Task: estimate the HSE06-D3(BJ)//r²SCAN+rVV10 result for the reaction N-H* + hexyne → N-(hexyne·H)* (hexyne = 3-hexyne) on AlN(0001) surface terminated by NH2 on three quarters of the top Al and by NH3 on the remaining quarter (1.00 nm² cell) (remark: not checked against measurements; the polar slab has an unscreened field).
Answer: adsorbed-product state energy with respect to the isolated reactants (with annealing of the surface) -0.44 eV

Task: estimate the HSE06-D3(BJ)//r²SCAN+rVV10 result for the etch step *HfF4 + HF(g) → *HfF4-F + H (on 1 O) (HF splitting its H-F bond) on amorphous HfO2 with 6.7 F per nm² (at a site where one Hf atom starts bonded to O at 1.96, O at 2.03, O at 2.03, F at 2.16, F at 2.18, F at 2.25, F at 2.43 Å, 1.19 nm² cell) (remark: not checked against measurements; one patch of a glass that a learned potential made; one site of one small amorphous model; other bonds change too; the product isn't quite the equation's; the surface is metastable, as it has a lower form).
Answer: ΔE_rxn (separated reactants → product) -0.78 eV

Q: What does HSE06-D3(BJ)//r²SCAN+rVV10 give for the reaction O-H* + Ru(dmpd)2 → O-Ru(dmpd)* + Hdmpd (Ru(dmpd)2 = bis(2,4-dimethylpentadienyl)ruthenium) on amorphous Ta2O5 surface bearing 4.7 OH groups per nm² (1.27 nm² cell) (remark: not checked against measurements; one patch of a glass that a learned potential made; the slab has a lower form)?
A: The energy of the separated products relative to the separated reactants is -0.02 eV.

Task: estimate the r²SCAN+rVV10//rev-vdW-DF2 result for Al/Co-terminated CoAl(110): AlH3(N(CH3)3)* -> AlH2(N(CH3)3)* + H* (remark: this method puts whole depositions too far uphill; the slab's lower magnetic state isn't used).
Answer: energy change of the surface reaction, each species adsorbed on its own -0.28 eV

Q: What does rev-vdW-DF2//r²SCAN+rVV10 give for the reaction O-[C3H9Si]* + MoO2Cl2 → O-MoOCl2(O[C3H9Si])* at a full inhibitor layer of (dimethylamino)trimethylsilane (bound by SiMe3(NMe2) + H* → SiC3H9* + C2H7N; 2.0 per nm²), less one molecule per cell, on β-Si3N4(0001) slab carrying 6.0 OH and 6.0 NH surface groups per nm² (1.50 nm² cell) (remark: not checked against measurements; the slab has a lower form)?
A: The reaction energy before product desorption, relative to the separated reactants is -0.28 eV.

Task: estimate the r²SCAN+rVV10 result for the reaction CoCp2 → C10H9Co* + H* (by C-H scission; CoCp2 = bis(cyclopentadienyl)cobalt) at a full inhibitor layer of acetylacetone (enol) (bound by Hacac → C5H7O2* + ½ H2; 2.7 per nm²) on bare Co(0001) (1.47 nm² cell) (remark: not checked against measurements; its electronic state is in doubt; the inhibitors move aside, over an unknown barrier).
Answer: reaction energy before product desorption, relative to the separated reactants 0.58 eV

Task: estimate the rev-vdW-DF2 result for W(CH3)2* → W(CH2)(CH3)* + H* on W(110) (remark: this method puts whole depositions too far uphill).
Answer: energy change of the surface reaction, each species adsorbed on its own -0.20 eV

Q: What does RPBE//rev-vdW-DF2 give for the reaction SiHOCH(CH2N(CH3)2)(CH3)* → dmap* + SiH* on Ni/Si-terminated NiSi(111) (dmap: 1-dimethylamino-2-propoxide) (remark: not checked against measurements; the surface itself rearranges)?
A: The energy change of the surface reaction, each species adsorbed on its own is -1.19 eV.

Q: What does optB88-vdW//r²SCAN+rVV10 give for the reaction [C2H3O2]* + Hf(MeCp)2Me(OMe) → Me* + [C2H3O2]Hf(MeCp)2(OMe) (Hf(MeCp)2Me(OMe) = methoxo(methyl)bis(methylcyclopentadienyl)hafnium) at a full inhibitor layer of acetic acid (bound by AcOH + OH* → C2H3O2* + H2O; 3.4 per nm²) on amorphous SiO2 surface bearing 4.1 OH groups per nm² (1.45 nm² cell) (remark: not checked against measurements; one patch of a glass that a learned potential made; the separated products may be too high; the slab has a lower form)?
A: The energy of the separated products relative to the separated reactants is -0.67 eV.

Task: estimate the rev-vdW-DF2 result for breakdown of SiClCH2CHCH2 already adsorbed on Co/Si-terminated CoSi(100) into CH2CHCH2* and SiCl* (remark: not checked against measurements).
Answer: energy change of the surface reaction, each species adsorbed on its own 0.29 eV

Task: estimate the optB88-vdW//rev-vdW-DF2 result for Ru(hfac)(CO)* → Ru(CO)* + hfac* on the Ru(0001) surface (hfac: hexafluoroacetylacetonate) (remark: this method puts whole depositions too far uphill).
Answer: energy change of the surface reaction, each species adsorbed on its own 0.16 eV

Q: What does rev-vdW-DF2 on r²SCAN+rVV10 geometries give for the reaction Si-O + HCl → Si-Cl + H-O of one molecule with one Si-O bond in PSG with a 1:8 P:Si atomic ratio (modeled as Si32P4O74) (at one 1.63 Å bond picked for a low transition state, with the attacked Si bonded to 4 O, and the leaving O to 2 Si at an angle of 127° to the bond) (remark: the same calculation in r2SCAN+rVV10 missed its lab check on reaction energies; the glass is a bond-switching model)?
A: The ΔE_rxn (vs. free molecule + empty glass, negative = favourable) is 0.31 eV.

Q: What does r²SCAN+rVV10//rev-vdW-DF2 give for the elementary step SiH3SiH2SiH2* + * → SiH3SiH2* + SiH2* on Si-terminated NiSi2(111) (remark: not checked against measurements)?
A: The energy change of the surface reaction, each species adsorbed on its own is -0.32 eV.

Task: estimate the r²SCAN+rVV10 result for the reaction O-H* + Ru(EtCp)2 → O-Ru(EtCp)* + EtCpH (Ru(EtCp)2 = bis(ethylcyclopentadienyl)ruthenium) at a full inhibitor layer of aniline (bound by aniline + OH* → C6H6N* + H2O; 2.3 per nm²), less one molecule per cell, on hydroxylated monoclinic ZrO2(-111) facet bearing 4.5 bridging OH groups per square nanometer (1.33 nm² cell) (remark: not checked against measurements; the separated products may be too high).
Answer: energy of the separated products relative to the separated reactants 1.42 eV

Q: What does optB88-vdW//r²SCAN+rVV10 give for the reaction O-H* + MoF6 → O-MoF5* + HF on Cu2O(100) with 5.6 bridging OH per nm² (a model of copper's native oxide) (1.43 nm² cell) (remark: not checked against measurements)?
A: The reaction energy before product desorption, relative to the separated reactants is -1.78 eV.

Task: estimate the r²SCAN+rVV10 result for the reaction HfCl4 → HfCl3* + Cl* at a full inhibitor layer of ethanol (bound by EtOH → C2H5O* + ½ H2; 5.9 per nm²) on Mo(110) (clean surface) (1.54 nm² cell) (remark: not checked against measurements; includes a rearrangement of the surface; the inhibitors move aside, over an unknown barrier).
Answer: reaction energy before product desorption, relative to the separated reactants -1.61 eV